Calculated properties

HSE06 run on N vacancy plus F close to the interface between HfO2 and the (0001) face of GaN, 1.5 Å from the HfO2/Ga-face GaN(0001) interface (interface 1), on the GaN side (remark: one site in one model) finished: net spin moment of the cell at charge +1 = 1 μB, closest-neighbor bond length of the F atom, to Ga, charge state +1 = 1.928 Å, IAO partial charge on F (charge state +1) = -0.44 e, largest atomic Hirshfeld spin population, on Ga, charge state +1 = 0.41 μB
TASK run on silicon monovacancy near the interface of SiO2 with the (111) face of silicon, 0.7 Å into Si from interface 2, site bonded to 1 O and 3 Si (remark: one site in one model; a nearby site is lower; a lower state of another sort isn't counted; the defect moves or rebonds away from this site; not converged with the cell's size; the same calculation in HSE06 missed its lab check) finished: defect effective U parameter centered on charge state +1 = 0.88 eV